Calculated properties

Crystal, Space group, Method, Result
ZnIr2Y5, "I4/mcm, tetragonal", r2SCAN, absorption cross section per unit volume of a small sphere in water from 400 to 700 nm 20 μm²/μm³; absorption cross section per unit volume of a small sphere in water from 700 to 1350 nm 4.9 μm²/μm³
YGeSi, "Cmcm, orthorhombic", r2SCAN, mean atomic volume 20.9 Å³ per atom
Rh3LuB2, "P6/mmm, hexagonal", r2SCAN, hyperbolic bandwidth 0.00 eV; interband ε2 averaged over 800–2500 nm 31
C28H26Mn2N4O10, "P-1, triclinic", r²SCAN+rVV10, valence-band effective DOS at 300 K 6.2e+20 cm⁻³; splitting between the top valence band and the next same-spin band 0.00 eV; ΔE to VB top of opposite spin 1.88 eV
NaTeI4, I-4m2, r²SCAN+rVV10, R(450 nm) 41 %; R(550 nm) 50 %; R(633 nm) 52 %; R(650 nm) 53 %
CoDyGe, "Pnma, orthorhombic", r2SCAN, E_f -0.65 eV per atom
C12H24N2O6S2V, "P1, triclinic", r²SCAN+rVV10, splitting between the top valence band and the next same-spin band 0.59 eV; ΔE to VB top of opposite spin 0.59 eV
Mg4Y3S8, "C2/m, monoclinic", r2SCAN, resistivity–mean free path product along the worst axis 99.0 ×10⁻¹⁶ Ω m²